HSE06 predicts that CaYAgTe3 [Cmcm] has a theoretical bandgap energy of 1.37 eV.

HSE12s+SOC gives ordered HgTe0.25Se0.75 [Pm] a theoretical bandgap energy of 0.68 eV.